We ran DFT (LDA) on a neutral Y interstitial in Y6NiIn2 (space group P-62m) (27-atom cell, from the pure elements) (remark: doubtful: it includes the strain energy of another functional's geometry) and found that its formation energy is 0.96 eV.
When AuRuNb (space group Cmcm) is calculated with DFT-HSE06, the theoretical band gap is 0.00 eV.
We ran PET-OMAD-S (machine-learned potential) on Ba₂P (space group Fd3̄m) and found that its formation energy is -0.81 eV/atom.
When the (110) surface of Ag2HgGeS2Te2 (space group Fmm2) (9.0 Å film) is calculated with DFT (LDA) (remark: doubtful: the cells may differ in a second way, such as a distortion that only some of them made, so their differences needn't come from the stated change), the ionization potential is 5.36 eV.
We ran DFT-PBEsol on the (010) surface of Bi₂SSe₂ (space group Pnma) (slab thickness = 4.1 Å) and found that its surface energy is 0.28 J/m2.
When Mg at the Ti position in TiS₂ (titanium disulfide) (space group P3̄m1) (on 1 of 9 sublattice sites) is calculated with r²SCAN+D3(BJ), the substitution energy is 3.00 eV.
We ran MACE-MPA-0 (machine-learned potential) on the (110) surface of IrMoZrHf (space group F4̄3m) (slab thickness = 6.9 Å) and found that its surface energy is 2.21 J/m2.
We ran DFT-r2SCAN on a neutral vacancy on the Cd sublattice (site 3 of 4) in ZnCd₂S₂Se (space group Cm) (supercell size: 24 atoms) and found that its mean outward shift of the defect site's first shell of neighbours is -0.205 Å and its largest shift of a host atom is 0.248 Å.
When Zn at the Al position in Al₂Ru₃Mo (space group P4/mmm) (on 1 of 8 sublattice sites) is calculated with DFT-r2SCAN, the substitution energy is 1.67 eV.
When ZrHf₂C₂N (space group P3m1) is calculated with r²SCAN+SOC, the density of states within about 0.4 eV of the Fermi level is 0.155 states/eV per atom.
When the (112̄0) surface of CoRu₂Mo (space group P6̄m2) (slab thickness = 6.7 Å) is calculated with DFT-r2SCAN, the magnetic moment is 0.61 μB/atom.
When Ag at the Ni position in Ni₆Ca₂GeC (space group R3̄m) (on 1 of 24 sublattice sites) is calculated with HISS, the density of states within about 0.4 eV of the Fermi level is 0.334 states/eV per atom.
We ran DFT-HSE06 on Ga₇InP₂As₆ (space group Cmm2) and found that its theoretical widest gap near the Fermi level is 1.437 eV and its theoretical gap between filled and empty levels is 1.437 eV.
We ran DFT-r2SCAN on Ge at the Al position (next to 8 Al and 4 Ta) in Al₅NiTaTi (space group P4/mmm) (on 1 of 20 sublattice sites) and found that its density of states within about 0.4 eV of the Fermi level is 0.575 states/eV per atom, its spin polarisation near the Fermi level is 4.31 %, its net spin moment of the cell is 5.979 μB and its largest spin moment on one atom is 0.620 μB.
When Pd₂P (space group Cmc2₁) is calculated with DFT-r2SCAN, the density of states within about 0.4 eV of the Fermi level is 0.337 states/eV per atom.
We ran DFT-r2SCAN on InSc₂Mg (space group Pmmm) and found that its lattice constant a is 3.286 Å, its lattice constant b is 4.282 Å and its lattice constant c is 6.439 Å.
When F substituting for O (next to 1 Fe and 1 Ti) in SrBiFeTiO6 (space group R3) (1 in 24) is calculated with DD-r²SCANH (remark: not the ground state), the theoretical widest gap near the Fermi level is 2.104 eV, the theoretical gap between filled and empty levels is 0.371 eV, the net spin moment of the cell is 19 μB and the largest spin moment on one atom is 4.139 μB.
We ran DFT-HSE06 on a neutral vacancy on the Ta sublattice in FeTaB₄ (space group P6/mmm) (24-atom supercell, referenced to the pure elements) (remark: doubtful: it includes the strain energy of another functional's geometry) and found that its formation energy is 3.29 eV.
We ran DFT-HSE06 on Mo at the Ta position in AgTaHf (space group P4/nmm) (on 1 of 8 sublattice sites) and found that its substitution energy is -0.27 eV.
When the (010) surface of Cd₅S₂Se₂Te (space group Cm) (slab thickness = 4.3 Å) is calculated with HISS, the theoretical smallest direct gap is 3.228 eV.
We ran PET-MAD-S 1.6 (machine-learned potential) on Ga₂InAs₂Sb (space group Imm2) and found that its formation energy is -0.32 eV/atom.
We ran DFT (LDA) on BaSi₂ (barium disilicide) (space group C2/m) (remark: doubtful: the average over energy may be far from the value at the Fermi level itself, and can even change the other way) and found that its density of states within about 0.4 eV of the Fermi level is 0.423 states/eV per atom.
When Hf₅MgN₆ (space group C2/m) is calculated with DFT-PBEsol, the formation energy is -1.89 eV/atom.
When Sc2GaAlAs4 (space group Amm2) is calculated with DFT (LDA), the theoretical band gap is 0.46 eV.